Computed values

With HSE06 hybrid DFT, we obtain for the (11-20) surface of Pt3Ag (#166) (6.9 Å film) (remark: doubtful: it includes the strain energy of another functional's geometry) a γ_surf of 1.7 J m⁻².
Calculations on a two-dimensional (2D) nanosheet of ordered In0.625Ga0.375Te0.5Se0.5 (#8) (2 layers) with HSE06+D3(BJ) yield a theoretical band gap of 1.4 eV.
Calculations on the (100) surface of SrCoSi (#129) (5.8 Å film) with HSE06 hybrid DFT yield a WF of 2.6 eV.
With HISS, we obtain for the (100) surface of ordered BeSn0.5Si0.5P2 (#82) (13.1 Å film) a conduction band minimum below the vacuum level of 5.1 eV.
Calculations on MgO (#225) with r2SCAN meta-GGA yield a 50th-percentile optical transition energy of 12.49 eV.
With BEEF-vdW, we obtain for the (11-20) surface of HfTiNbN3 (#156) (9.3 Å film) (remark: doubtful: it includes the strain energy of another functional's geometry) a γ_surf of 2.4 J m⁻².
Calculations on the (10-10) surface of Pt3Te2 (R32) (7.8 Å film) with HSE06 hybrid DFT yield a theoretical band gap of 0.0 eV.
Calculations on a neutral zirconium-on-arsenic antisite (6-fold site) in ordered Zr0.5Ti0.5As (#160) (28-atom cell) with DFT (PBEsol) yield a density of states within about 0.4 eV of the Fermi energy of 0.559 states/eV per atom.